Formula & System & Theory & Remark & Result \\
\hline
Sb-for-As substitution at the Pt/GaAs interface, Pt(001) on GaAs(001) & areal density 1.56 × 10¹⁴ cm⁻² & DFT-HSE06 & a coarse k-mesh; an idealized interface; the same calculation in r2SCAN failed its lab check on Si and Ge & change in electron barrier height upon doping 0.06 eV \\
Be-for-Ga substitution at the Pt/GaAs interface, Pt(001) on GaAs(001) & areal density 0.78 × 10¹⁴ cm⁻² & DFT-r2SCAN & a nearly equal site gives another shift; the reference site may not be converged; an idealized interface; this method failed its lab check on Si and Ge & ΔE_seg (GaAs bulk → interface) -0.26 eV \\
La3TaO7 (001)/La2Zr2O7 (110) interface & - & r2SCAN+rVV10 with HSE06 band edges & - & band offset VBM(La3TaO7) − VBM(La2Zr2O7) 0.57 eV; band offset CBM(La3TaO7) − CBM(La2Zr2O7) -0.05 eV \\
F solute in Rh at 550 K & - & DFT-r2SCAN & - & segregation free energy at grain boundaries (ΔF_seg) -1.367 eV; most negative segregation energy -1.447 eV; solute misfit volume -0.531 Å^3 \\
DyNiSb (110)/GeS (100) & - & r2SCAN+rVV10 & - & W_sep 1.14 J m-2; minimum distance across the interface d_min 2.30 Å; interface dipole (ID) -0.40 eV \\
α-FeSi2 on Si(110), with segregated Bi & - & DFT-r2SCAN & - & specific interface energy γ_i 1.63 J m-2 \\
InBr (110)/tetragonal ZrO2 (100) & - & r2SCAN+rVV10 & - & W_sep 0.87 J m-2; minimum distance across the interface d_min 2.27 Å; interface dipole (ID) 0.66 eV \\
NiSi(101)/Si(111) junction with Y replacing Ni at the interface & areal density 1.95 × 10¹⁴ cm⁻² & DFT-HSE06 & another sort of site lies lower; a lone dopant may differ; an idealized interface; the same calculation in r2SCAN failed its lab check & n-type SBH 0.27 eV; p-type Schottky barrier height 0.89 eV \\
Hf deposited on diamond (001) & - & r2SCAN with HSE06 band edges & this method failed its lab check & n-type Schottky barrier height 3.55 eV; p-type Schottky barrier height 1.74 eV \\
K3OI (100)/cubic ZrO2 (110) & - & r2SCAN+rVV10 & - & W_sep 1.67 J m-2; minimum distance across the interface d_min 2.05 Å; interface dipole (ID) -3.04 eV \\
HfPd3 on 4H-SiC(000-1) & - & r2SCAN with HSE06 band edges & this method failed its lab check & n-type Schottky barrier height 1.27 eV; p-type Schottky barrier height 1.87 eV \\
interface of InAlSb (In fraction 0.0625) with InAs (substrate: GaSb(001)) & - & HSE06+SOC & - & band offset CBM(InAs) − CBM(In0.0625Al0.9375Sb) -1.394 eV; band offset VBM(In0.0625Al0.9375Sb) − VBM(InAs) 0.254 eV; computed energy gap of In0.0625Al0.9375Sb 1.402 eV; computed energy gap of InAs 0.263 eV \\
hexagonal GaN (11-20)/Cu3TaSe4 (110) interface & - & r2SCAN+rVV10 with HSE06 band edges & - & band offset VBM(GaN) − VBM(Cu3TaSe4) -0.88 eV; band offset CBM(GaN) − CBM(Cu3TaSe4) -0.07 eV \\
a-B0.5La0.5O0.91N0.39 gate dielectric on GaN & - & DFT-r2SCAN & a learned potential made the glass & gate insulator density ρ_ins 4.770 g/cc; electronic dielectric constant of the gate insulator 3.831 \\
a-HfO2 with a largely disordered AgPb metal gate, interfacial oxygen 4.5 nm⁻² & - & r2SCAN with HSE06 band edges & a learned potential made the glass; doubtful & p-type Schottky barrier height 3.081 eV \\
interface of InAlP (In fraction 0.25) with AlAsP (P fraction 0.25) (substrate: GaAs(001)) & - & HSE06+SOC & - & band offset CBM(AlAs0.75P0.25) − CBM(In0.25Al0.75P) 0.084 eV; band offset VBM(In0.25Al0.75P) − VBM(AlAs0.75P0.25) -0.193 eV; computed energy gap of In0.25Al0.75P 2.049 eV; computed energy gap of AlAs0.75P0.25 1.941 eV \\
C49-TiSi2 deposited on GaN (000-1) & - & r2SCAN with HSE06 band edges & this method failed its lab check & n-type Schottky barrier height 0.67 eV; p-type Schottky barrier height 2.48 eV \\
Fd-3m Si(100) on P-3m1 CaMg2Sb2(0001) & - & r2SCAN+rVV10 with HSE06 band edges & - & band offset VBM(Si) − VBM(CaMg2Sb2) 0.00 eV; band offset CBM(Si) − CBM(CaMg2Sb2) -0.06 eV \\
SrSnO3/Sr0.5Pb0.5HfO3 on PrScO3(001) & - & a dielectric-dependent hybrid+SOC & - & band offset VBM(SrSnO3) − VBM(Sr0.5Pb0.5HfO3) -1.455 eV; computed energy gap of SrSnO3 4.331 eV; computed energy gap of Sr0.5Pb0.5HfO3 4.147 eV \\
a-Hf0.9Ca0.1O1.9 gate dielectric on 4H-SiC & - & r2SCAN with hybrid band edges & a learned potential made the glass; this method failed a lab check: barrier for electrons & electron injection barrier 1.029 eV \\
Nb3Si (100)/TlF (100) & - & r2SCAN+rVV10 & this method failed a lab check: work of separation & W_sep 1.31 J m-2 \\
P3121 Te(10-10) on R-3c AlF3(11-20) & - & r2SCAN+rVV10 with HSE06 band edges & - & band offset VBM(Te) − VBM(AlF3) 9.12 eV; band offset CBM(Te) − CBM(AlF3) -1.22 eV \\
Sb2S3 (100)/rhombohedral BaTiO3 (11-20) interface & - & r2SCAN+rVV10 with HSE06 band edges & - & band offset VBM(Sb2S3) − VBM(BaTiO3) 1.71 eV; band offset CBM(Sb2S3) − CBM(BaTiO3) -0.17 eV \\
single-layer MoSSe (Se side down)/Au (111) & - & r2SCAN+rVV10 with HSE06 band edges & this method failed a lab check: a barrier's change between two contacts, against spectra & n-type Schottky barrier height 0.924 eV; p-type Schottky barrier height 1.023 eV \\